DFT results

With r2SCAN+rVV10, we obtain for In on Sn's site beside a vacancy of S in free-standing monolayer 1T-SnS2 (remark: such values missed their lab check) a transition level above valence band (+1/0) of 1.39 eV, a transition level below conduction band (+1/0) of 0.57 eV, a transition level relative to the vacuum level (+1/0) of -5.73 eV, a transition level above valence band (0/-1) of 1.80 eV, a transition level below conduction band (0/-1) of 0.15 eV and a transition level relative to the vacuum level (0/-1) of -5.31 eV.
Calculations on the carbon interstitial in w-AlN (net spin 1 μB at charge -1 and 0 μB at charge -2, in a metastable form at charge -2) with DD-r2SCAN yield a transition level above valence band (-1/-2) of 5.24 eV and a transition level below conduction band (-1/-2) of 1.40 eV.
With r2SCAN+rVV10 on rescaled PBEsol geometries, we obtain for the open ledge with line direction [11$\bar{2}$] on the (111)-oriented surface of CoSi$_2$ (fluorite structure, unreconstructed, terrace ending in a whole Si-Co-Si layer, one layer high, from the vicinal (153) surface with terraces 5.6 Å wide, lowest-energy edge termination in PBEsol at midway chemical potentials, whose least coordinated atom is Si with 5 neighbours, with 1 more Si atom per period than the crystal and its terraces would have) (remark: such dipoles came out smaller than the few measured ones) a step dipole moment per period (positive if it lowers the work function) of 0.321 D.
Calculations on the band of the wag of NH2 bonded to Mo (mixed with the Mo-N stretch of NH2 bonded to Mo; one mode per cell) at the reacting site after the step N-MoCl4* + NH3 → N-MoCl3(NH2)* + HCl (earlier: MoCl5 binds at N-H and loses Cl as HCl; one surface proton had also moved) on (0001) surface of β-Si$_3$N$_4$ bearing 6.0 NH$_2$ and 6.0 NH per square nanometer (1.5 nm² cell) with r2SCAN+rVV10 (remark: the product may have lower forms; less sure, as it couples to atoms that were held) yield a share of the named motion in the band of 72 %.
Calculations on an iron-for-silicon substitution in 4H-SiC (4H polytype, charge -2, spin 2, on the hexagonal site of Si, about Cs symmetry, nucleus: Si with 4 C at 1.82 to 1.91 Å, 3.07 Å from the atom with the most spin, mean of 2 alike, the higher in isotropic coupling's size of 2 such) with HSE06 hybrid DFT (remark: sensitive to the k-mesh) yield a net spin on the atom (in its Voronoi cell) of 0.013 electrons, a net s spin on the atom (in its PAW sphere) of 0.002 electrons, a net p spin on the atom (in its PAW sphere) of 0.004 electrons and a net d spin on the atom (in its PAW sphere) of 0.002 electrons.
Calculations on a nitrogen-for-oxygen substitution neighboring a fluorine-for-oxygen substitution in β-Ga$_2$O$_3$ [C2/m, monoclinic] (charge +1, spin 1/2, on the O site with 3 Ga at a mean 1.91 Å and the O site with 3 Ga at a mean 1.87 Å, about C1 symmetry, nucleus: Ga with 4 O at 1.83 to 1.89 Å, 3.41 Å from the atom with the most spin) with PBEsol on HSE06 geometries yield a quadrupole coupling eQVzz/h of ⁶⁹Ga of 19.0 MHz and a net spin on the atom (in its Voronoi cell) of -0.001 electrons.
With ωB97X-D3(BJ), we obtain for MoO$_2$Cl$_2$ + HCHO → Mo(HCOO)(OH)Cl$_2$ (addition, gas phase) a Hirshfeld charge on the Mo in the first reactant of 0.89 e, a H-C distance (reacting bond in the second reactant) of 1.12 Å and a H-C Mayer bond order (reacting bond in the second reactant) of 0.94.
Calculations on an O atom (bonded to 3 In and 1 Zn at 1.98 to 2.24 Å) in amorphous mixed oxide of indium, gallium and zinc in the atomic proportions 2:2:1 (defect-free, quenched sample 1) with r2SCAN meta-GGA (remark: such values missed their lab check; a learned potential made the glass; the sign means little, as η is near 1) yield a quadrupole coupling C_Q of ¹⁷O of -1.57 MHz and a field-gradient asymmetry η of 0.92.
With DFT-LDA, we obtain for Sr-doped monoclinic HfO$_2$ (P21/c) with Sr on 3.12% of cation sites and charge-compensating vacancies on 1.56% of O sites (clamped to the polar phase's (111) plane at +1% biaxial strain, in its own lowest orientation, one quasi-random Hf31SrO63 cell) (remark: not checked against measurements) a shortest edge of the pseudocubic cell of 4.876 Å, a middle edge of the pseudocubic cell of 5.034 Å and a longest edge of the pseudocubic cell of 5.247 Å.
With binary-encounter-Bethe (BEB) theory on Hartree-Fock orbitals with an ωB97M-V threshold, we obtain for gaseous HfEt(NMe2) (name: (dimethylamido)(ethyl)hafnium) (remark: not checked against measurements; Hartree-Fock's electronic state may differ from DFT's; the spin-orbit correction may lower a closed shell slightly too much) a total electron-impact ionization cross section at 50 eV of 18.6 Å², a total electron-impact ionization cross section at 70 eV of 19.2 Å², a total electron-impact ionization cross section at 100 eV of 18.3 Å², a total electron-impact ionization cross section at 200 eV of 14.2 Å², a total electron-impact ionization cross section at 500 eV of 8.20 Å² and a total electron-impact ionization cross section at 1000 eV of 4.94 Å².
Calculations on a Zr atom (bonded to 7 O at 2.09 to 2.32 Å; 3.8 Å from the defect's centre; 3.6 Å into the orthorhombic Hf0.5Zr0.5O2 from the interface) at interstitial H (charge +1; 2.2 Å into the orthorhombic Hf0.5Zr0.5O2 from the interface) in a stack of amorphous SiO$_2$ with an orthorhombic Hf$_{0.5}$Zr$_{0.5}$O$_2$(100) overlayer with PBEsol ΔSCF on HSE06 geometries (remark: atoms' shifts narrowly missed their lab check; one small model of the interface; the alloy is an ordered stand-in) yield a core-level Zr 3d binding-energy shift (relative to the same atom without the defect) of 0.22 eV, an initial-state part of the Zr 3d shift (relative to the same atom without the defect) of 0.25 eV and a final-state (screening) part of the Zr 3d shift (relative to the same atom without the defect) of -0.03 eV.
Calculations on SiHF$_3$(ads) → SiF$_3$(ads) + H(ads) on the Rh(111) surface with rev-vdW-DF2 (remark: this method missed its lab check; it probably has a faster way to split; no saddle was found on the path) yield an energy of the proposed path's top above the adsorbed reactant of 0.03 eV and an energy of the proposed path's top relative to the gas-phase reactant of -0.19 eV.
Calculations on the initial uptake of MoO2Cl2 after the inhibitor (dimethylamino)trimethylsilane (100 Pa; a full layer wherever it stays) on bare Mo(110) versus α-cristobalite SiO2(101) with 4.9 single silanols per nm² (precursor at 10 Pa) with transition-state theory on optB88-vdW//r2SCAN+rVV10 (no better than guessing on published processes) (remark: r2SCAN+rVV10 missed its lab check on sticking probabilities; first steps on ideal surfaces, not a film's selectivity; this approach missed its lab check on selectivity; uptake on Mo(110) may be too high; uptake on hydroxylated cristobalite may be too high) yield a log10 of the uptake rate on Mo(110) over that on hydroxylated cristobalite (250 °C) of 11.3, a log10 of the uptake rate on Mo(110) over that on hydroxylated cristobalite (400 °C) of 10.1 and a log10 of the uptake rate on Mo(110) over that on hydroxylated cristobalite (550 °C) of 9.3.
Calculations on the nitrogen interstitial neighboring germanium at a substitutional site in diamond cubic Si [Fd$\bar{3}$m, cubic] (charge 0, spin 1/2, about Cs symmetry, nucleus: Si with 1 N at 1.76 Å, 2 Si at 2.33 Å and 1 Ge at 2.49 Å, 3.0 Å from the atom with the most spin) with DD-PBE0 on HSE06 geometries yield a net spin on the atom (in its Voronoi cell) of 0.016 electrons.
Calculations on HBr-modified α-Al$_2$O$_3$(0001) (7.3 molecules/nm² adsorbed on the bare surface) (1.37 nm² cell) with r2SCAN+rVV10 (remark: a rebuilt layer, which a real surface needn't reach) yield a number of broken back bonds in the cell of 3.
With transition-state theory on optB88-vdW//r2SCAN+rVV10, we obtain for the reaction O-H* + Hf(NMe2)4 → O-Hf(NMe2)3* + HNMe2 (Hf(NMe2)4 = tetrakis(dimethylamido)hafnium) at a full inhibitor layer of butyltrihydroxysilane (bound by Si(nBu)(OH)3 + H* → SiC4H11O2* + H2O; 2.8 per nm²), less one molecule per cell, on amorphous SiO$_2$ with 4.1×10¹⁴ OH/cm² (1.45 nm² cell, gas at 10 Pa) (remark: not checked against measurements; from a constrained structure, not a true saddle; one patch of a glass that a learned potential made; the slab has a lower form; with estimated vibrations) a log10 of the reverse rate constant in s⁻¹ (250 °C) of 3.0 and a log10 of the reaction probability per collision (250 °C) of 0.0.
Calculations on the surface reaction MoH(ads) + H(ads) → Mo(ads) + H$_2$(ads) on Mo(111) with RPBE//rev-vdW-DF2 (remark: a lower minimum lies just before the saddle; only an estimate, as no saddle converged; the top lies below the separated reactants or products) yield an activation barrier from the separately adsorbed reactants of 0.97 eV.
With DD-PBE0 on r2SCAN+rVV10 geometries, we obtain for Ca-doped rutile TiO$_2$ with 1 Ca replacing Ti and 1 O vacancy per 12 formula units (lowest arrangement found, stress-free, space group Pm) (remark: not checked against measurements; the rutile cell is partly reconstructed; the rutile cell can't hold a distortion that may lower it) a theoretical band gap of 3.4 eV.
Calculations on a neutral He atom interacting with a neutral In atom in vacuum (lowest electronic state found, head-on collision, by centre-of-mass energy) with scalar-relativistic r2SCAN (remark: not checked against measurements) yield a distance of closest approach (at 1000 eV) of 0.2809 Å and a distance of closest approach (at 3000 eV) of 0.1587 Å.
With B2GP-PLYP-D3(BJ)//ωB97X-D3(BJ), we obtain for the gas-phase dissociation SeHMe → SeMe + H (remark: not checked against measurements) a bond dissociation energy at 0 K of 3.07 eV.
Calculations on a niobium monovacancy in NbAl$_3$ [I4/mmm, tetragonal] (D022 structure) with PBEsol + defect scattering theory (remark: not checked against measurements; only the initial slope, as a whole at.% may add far less) yield a residual resistivity in the dilute limit (averaged over directions) of 94.8 μΩ cm per at.%.
With a collision-limit estimate on ωB97M-V//PBE0-D3(BJ), we obtain for the gas-phase reaction CoMe(CO)4 → Co(CO)4 + Me (remark: not checked against measurements; unsure, as CCSD(T) disagrees) a log10 of an upper bound on the high-pressure rate constant in s⁻¹ (200 °C) of 1.3, a log10 of an upper bound on the high-pressure rate constant in s⁻¹ (300 °C) of 4.3 and a log10 of an upper bound on the high-pressure rate constant in s⁻¹ (400 °C) of 6.5.
Calculations on B2 AgSc [Pm$\bar{3}$m, cubic] with r2SCAN + Boltzmann transport (remark: this method missed its lab check) yield a phonon-limited resistivity at 295 K of 19.2 μΩ cm, a phonon-limited resistivity at 373 K of 24.4 μΩ cm and a phonon-limited resistivity at 673 K of 44.2 μΩ cm.
With r2SCAN meta-GGA, we obtain for S substituting for N at a mixed (a+c) threading dislocation in GaN [P6$_3$mc, hexagonal] (Burgers vector 1/3⟨11-23⟩, line along [0001], glide plane (1-100), lowest core structure found, one defect per 10.4 Å of line) (remark: this method missed its lab check in Si; may not be converged with the cell's size; the clean core glided as it trapped holes) a binding energy to the dislocation (positive if they attract, Fermi level 0.5 eV above the valence band) of 1.92 eV and a binding energy to the dislocation (positive if they attract, Fermi level 1.99 eV above the valence band) of 2.88 eV.